HSE06 gives the (100) surface of CdZnS2 (Pmn21) (3.9 Å film) a computed band gap of 3.69 eV.

HSE12 predicts that Ni2V2O7 (C2/m) has a computed band gap of 3.53 eV.

HSEsol predicts that a (0 0 1) slab of B20 GaPd (14.6 Å thick film) has a computed band gap of 0.00 eV.

HISS predicts that a (0 1 0) slab of Al5Cu4Co (C2/m, no. 12) (4.0 Å thick film) has a computed band gap of 0.00 eV.

HISS predicts that a (1 0 0) slab of Nb4HfN5 (I4/m, no. 87) (10.5 Å thick film) has a computed band gap of 0.00 eV.

HSE06 predicts that ordered Ta1.5Nb1.5Mo (R-3m, no. 166) has a computed band gap of 0.00 eV.

HSE06 predicts that a (1 0 0) slab of Pd2BaGeAs (I4/mmm, no. 139) (4.4 Å thick film) has a computed band gap of 0.00 eV.

r²SCAN gives MnAg4Au4Cu2 (Cm) a computed band gap of 0.00 eV.

HSE06+D3 gives a sheet of Bi2STeI2 (Pm) (3 layers) a computed band gap of 1.21 eV.

PBEsol gives the (110) surface of Hf2VC3 (I4/mmm) (6.7 Å film) a computed band gap of 0.00 eV.

HSE12s predicts that a (0 0 1) slab of PoSe3 (Im-3m, no. 229) (17.6 Å thick film) has a computed band gap of 0.00 eV.

PBEsol+SOC predicts that Ni5Fe2Cr (I4/mmm, no. 139) (remark: doubtful) has a computed band gap of 0.00 eV.

HSE06 predicts that SnRh2Y (P63/mmc, no. 194) has a computed band gap of 0.00 eV.

HISS gives a (110)-oriented film of In3PtY4 (≈10-Å-thick layer, indices in the ordered crystal's lattice basis) a computed band gap of 0.00 eV.

HSE06 gives a (110)-oriented film of RuZr3O (~9 Å thick, indexed on the ordered crystal's axes, outermost Zr replaced by Hf) a computed band gap of 0.00 eV.

HISS gives a (1 0 0) slab of MoNb4 (I4/m, no. 87) (10.9 Å thick film) a computed band gap of 0.00 eV.

PBEsol+DMFT predicts that GaNi5Se2 (I4/mmm, no. 139) has a computed band gap of 0.00 eV.

HSE06+D3(BJ) predicts that a sheet of HfZrS2Se2 (C2/m) (5 layers) has a computed band gap of 1.39 eV.

HSE06 predicts that GaPtGe (F-43m, no. 216) has a computed band gap of 0.00 eV.

r²SCAN predicts that Al5As3Sb2 (Cm) has a computed band gap of 1.37 eV.

BLYP gives Zr2Ta2Rh (I4/mmm) a computed band gap of 0.00 eV.

r²SCAN predicts that Cu3Hg3AgPt (Pmmm, no. 47) has a computed band gap of 0.00 eV.

PBEsol gives the (100) surface of Fe2ZrSi2 (I4/mmm) (3.8 Å film) a computed band gap of 0.00 eV.

HSE06 predicts that Mo3Ti5 (Pmm2, no. 25) has a computed band gap of 0.00 eV. When Ti0.625Mo0.375 (alloy, bcc, Im-3m) is measured, the band gap is 0 eV (a metal, no gap).